formula  symmetry  system  method  remark  result
PdPt5  C2/m, #12  under uniaxial strain of -2.25% in the [010] direction  CHGNet 0.3.0 (machine-learned potential)  -  total energy per atom referenced to zero strain 2.247 meV/atom; axial stress under uniaxial loading (tensile positive) -1.946 GPa
RbMgCuTe2  I-4m2, #119  under uniaxial strain of +1% in the [110] direction  PET-OMAD-S (machine-learned potential)  -  total energy per atom referenced to zero strain 0.263 meV/atom; axial stress under uniaxial loading (tensile positive) 0.300 GPa
CrMn2Co  Fm-3m  +1.6% biaxial strain in the (110) plane  MEAM (force field)  -  total energy per atom referenced to zero strain 5.039 meV/atom; mean biaxial stress (tension positive) 4.125 GPa
Anh-B (Mg14Si5O24)  -  -1% equibiaxial strain in (001)  rigid-ion Morse (force field)  -  total energy per atom referenced to zero strain 1.914 meV/atom; mean biaxial stress (tension positive) -3.104 GPa
zinc-blende GaN  F-43m, #216  under uniaxial strain of -1.6% in the [110] direction  PBEsol  -  total energy per atom referenced to zero strain 2.914 meV/atom; axial stress under uniaxial loading (tensile positive) -4.620 GPa
CH3N3O2S  P-1, #2  under uniaxial strain of +2% in the [001] direction  r2SCAN+D3(BJ)  -  total energy per atom referenced to zero strain 0.032 meV/atom; axial stress under uniaxial loading (tensile positive) 0.113 GPa
CaGa4O7  C2/c, #15  under uniaxial strain of +1.5% in the [010] direction  r²SCAN  -  total energy per atom referenced to zero strain 1.130 meV/atom; axial stress under uniaxial loading (tensile positive) 1.812 GPa
VTe  Cmcm  -1.2% uniaxial strain along [100]  PBEsol  -  total energy per atom referenced to zero strain 0.993 meV/atom; axial stress under uniaxial loading (tensile positive) -1.239 GPa
Ba5V5O14  P-3m1, #164  +1.5% (0001) biaxial strain, out-of-plane dimension fixed  PET-OMat-S (machine-learned potential)  -  total energy per atom referenced to zero strain 4.487 meV/atom; mean biaxial stress (tension positive) 3.047 GPa
C5H13N3O3  P-1, #2  +2% equibiaxial strain in (001)  PET-OMat-S+D3(BJ) (machine-learned potential)  -  total energy per atom referenced to zero strain 1.092 meV/atom; mean biaxial stress (tension positive) 0.830 GPa
Sc3RhNi2Ge3  Amm2, #38  applied [001]–[010] shear of +4.5%  PET-OMAD-S (machine-learned potential)  -  total energy per atom referenced to zero strain 7.099 meV/atom; τ 3.269 GPa
Mg5Zr3  I4/mmm, #139  -4.5% equibiaxial strain in (001)  MACE-MPA-0 (machine-learned potential)  -  total energy per atom referenced to zero strain 30.93 meV/atom; mean biaxial stress (tension positive) -5.412 GPa
SrCuSeF  P4/nmm, #129  -1.5% equibiaxial strain in (001)  CHGNet 0.3.0 (machine-learned potential)  -  total energy per atom referenced to zero strain 1.616 meV/atom; mean biaxial stress (tension positive) -0.915 GPa
baddeleyite (ZrO2)  -  -4.5% uniaxial deformation along [001], cell otherwise fixed  rigid-ion Morse (force field)  -  total energy per atom referenced to zero strain 20.45 meV/atom; axial stress under uniaxial loading (tensile positive) -13.15 GPa
K2S3  Cmc2_1, #36  under uniaxial strain of +0.8% in the [100] direction  SevenNet-0+D3(BJ) (machine-learned potential)  -  total energy per atom referenced to zero strain 0.084 meV/atom; axial stress under uniaxial loading (tensile positive) 0.129 GPa
Sc2TaNbO8  Pnc2, #30  -1.2% equibiaxial strain in (001)  PBEsol  -  total energy per atom referenced to zero strain 3.878 meV/atom; mean biaxial stress (tension positive) -4.252 GPa
C2H18CdN2O12S2  P-1, #2  -0.8% equibiaxial strain in (001)  rVV10  -  total energy per atom referenced to zero strain 0.289 meV/atom; mean biaxial stress (tension positive) -0.623 GPa
MnFe8Pd2Ni  Pmm2, #25  under uniaxial strain of +2.4% in the [001] direction  MACE-MPA-0 (machine-learned potential)  -  total energy per atom referenced to zero strain 1.632 meV/atom; axial stress under uniaxial loading (tensile positive) 1.821 GPa
CaIn2  P63/mmc  +1.5% biaxial strain in the (11-20) plane  PET-OMat-S (machine-learned potential)  -  total energy per atom referenced to zero strain 2.637 meV/atom; mean biaxial stress (tension positive) 0.967 GPa
W2SO5  P4mm, #99  applied [001]–[110] shear of +3.6%  PET-OMat-S (machine-learned potential)  -  total energy per atom referenced to zero strain 0.497 meV/atom; τ 0.194 GPa
Ga8TeSe4S3  P3m1, #156  -1.6% equibiaxial strain in (0001)  rev-vdW-DF2  -  total energy per atom referenced to zero strain 4.803 meV/atom; mean biaxial stress (tension positive) -1.910 GPa
Ge3Sn3Si2  Cm, #8  +0.5% equibiaxial strain in (001)  PBEsol  -  total energy per atom referenced to zero strain 0.350 meV/atom; mean biaxial stress (tension positive) 0.508 GPa
ZrPt2Se6  C2/m  +1.2% biaxial strain in the (001) plane  PET-MAD-S 1.6+D3(BJ) (machine-learned potential)  -  total energy per atom referenced to zero strain 1.458 meV/atom; mean biaxial stress (tension positive) 0.853 GPa
C8H8OS2  P-1  +1.5% biaxial strain in the (001) plane  MACE-MPA-0+D3(BJ) (machine-learned potential)  doubtful: it relaxed to a cell whose proportions differ from the given one's by over 8%  total energy per atom referenced to zero strain 0.357 meV/atom; mean biaxial stress (tension positive) 0.354 GPa